At the optB88-vdW//rev-vdW-DF2 level, the dissociation of adsorbed CF₂C(O)CHC(CF₃)O into adsorbed CF₃C(O)CHC(CF)O and F on Ru(0001) (remark: the same calculation in rev-vdW-DF2 missed its lab check) shows an ETS − EIS, with the adsorbed reactant as initial state of 0.41 eV.

At the RPBE//rev-vdW-DF2 level, the reaction BHI* → BH* + I* on Mo(321) shows an ETS − EIS, with the adsorbed reactant as initial state of 0.01 eV.